Computed values

Crystal; Symmetry; Case; Method; Remark; Isotropic component of the sulfur-33 hyperfine interaction [MHz]; Uniaxial hyperfine constant (A∥ − a)/2 of sulfur-33 [MHz]
wurtzite GaN; P63mc; Ca on Ga's site next to S on N's site, charge +1, spin 1/2, about Cs symmetry, nucleus: S with 3 Ga at 2.23 to 2.24 Å and 1 Ca at 2.53 Å, part of the defect, 3.55 Å from the atom with the most spin; HSE06; the isotropic part lacks core polarization; -0.17; 0.61
4H-SiC; P63mc; C-site S (S_C), 4H polytype, charge +1, spin 1/2, on the hexagonal site of C, about Cs symmetry, nucleus: S with 4 Si at 2.18 to 2.31 Å, part of the defect, 2.31 Å from the atom with the most spin; HSE06; the isotropic part lacks core polarization; 52.2; 1.44